Simulation summary

Task: estimate the r2SCAN+rVV10 result for a free-standing (011) film of 12 cation layers cut from antipolar orthorhombic (Pbca) ZrO2 (indexed on a 10.1 × 5.3 × 5.1 Å cell, bare) (remark: not checked against measurements).
Answer: surface energy γ (mean of both faces) 2.0 J/m², total energy relative to the bulk m-phase (P21/c) 395.3 meV per cation, energy of the parent bulk crystal relative to the bulk monoclinic (P21/c) phase 21.0 meV per cation and unsigned vacuum potential jump ΔV_vac between opposite faces 0.01 eV

Task: estimate the one-shot HSE06 on r2SCAN+rVV10 orbitals and geometries result for a free-standing (112) film of 8 cation layers cut from tetragonal (P42/nmc) Hf0.5Zr0.5O2 (indexed on a 3.6 × 3.6 × 5.2 Å cell, Hf and Zr in alternate planes, with 1 HF taken up on each face per 37 Å² cell) (remark: not checked against measurements; it may have no barrier to the lower form; only metastable).
Answer: surface energy γ (mean of both faces, relative to the crystal and free HF at 0 K) 0.3 J/m² and formation energy relative to monoclinic P21/c bulk and gas-phase HF at 0 K 224.2 meV per cation